DFT results

## C₂N₃Nb₄V [Amm2], neutral N vacancy (site 3 of 3), calculated in a cell of 50 atoms
r²SCAN+SOC results
density of states within about 0.4 eV of the Fermi level: 0.475 states/eV per atom

## Mg5PdZn2 [Fmmm]
DFT (r2SCAN) results
density of states within about 0.4 eV of the Fermi level: 0.303 states/eV per atom

## Al₄BaGa₃ [P4/mmm], Si on the Ga site (8-fold site), sublattice concentration 1/24
DFT (r2SCAN) results
density of states within about 0.4 eV of the Fermi level: 0.207 states/eV per atom

## HfN₃Y₂ [I4/mmm], Bi on the Y site, sublattice concentration 1/10
r²SCAN-L results
density of states within about 0.4 eV of the Fermi level: 0.186 states/eV per atom

## A15 Nb3Si [Pm-3n], Ni substituting for Nb, 1 in 24
DFT (r2SCAN) results
density of states within about 0.4 eV of the Fermi level: 0.851 states/eV per atom

## HfMoN₆Ti₄ [C2/m], neutral N vacancy (next to 2 Hf and 4 Ti), calculated in a cell of 36 atoms
DFT (r2SCAN) results
density of states within about 0.4 eV of the Fermi level: 0.405 states/eV per atom

## Al₁₅La₈NiPd₁₂Pt₄ [I4̄m2]
DFT (r2SCAN) results
density of states within about 0.4 eV of the Fermi level: 0.677 states/eV per atom

## NbPtSi [Pnma]
hybrid DFT (HSE06) results
density of states within about 0.4 eV of the Fermi level: 0.418 states/eV per atom

## MgZr2Ir3 [P4/mmm], Pt substituting for Ir (next to 6 Ir, 4 Mg and 4 Zr), 1 in 12
optB88-vdW results
density of states within about 0.4 eV of the Fermi level: 0.547 states/eV per atom

## PRuY [P6̄2m], neutral Ru vacancy, calculated in a cell of 27 atoms
hybrid DFT (HSE06) results
density of states within about 0.4 eV of the Fermi level: 0.185 states/eV per atom

## Al₈B₁₅GaP₂₄ [P3m1]
DFT-PBEsol results
density of states within about 0.4 eV of the Fermi level: 0.077 states/eV per atom

## CoGe₂NiSc [I4̄m2], neutral C interstitial defect, calculated in a cell of 25 atoms
hybrid DFT (HSE06) results
density of states within about 0.4 eV of the Fermi level: 0.253 states/eV per atom
spin polarisation near the Fermi level: 2.11 %
net spin moment of the cell: 7.996 μB
largest spin moment on one atom: 1.613 μB

## Al₃Cu₂NiScY₂ [Amm2]
DFT (r2SCAN) results
density of states within about 0.4 eV of the Fermi level: 0.674 states/eV per atom

## Fe₃IrSi₄Sr₄ [P4̄m2], neutral Si vacancy (next to 4 Fe), calculated in a cell of 24 atoms
DFT (LDA) results
density of states within about 0.4 eV of the Fermi level: 0.872 states/eV per atom
spin polarisation near the Fermi level: -14.78 %
net spin moment of the cell: 4.35 μB
largest spin moment on one atom: 1.266 μB

## PPd₆Sn₂ [P31m]
DFT (r2SCAN) results
density of states within about 0.4 eV of the Fermi level: 0.271 states/eV per atom

## Nb₂Ru₇Ta₂Ti₃ [Pm]
r²SCAN+SOC results
density of states within about 0.4 eV of the Fermi level: 0.511 states/eV per atom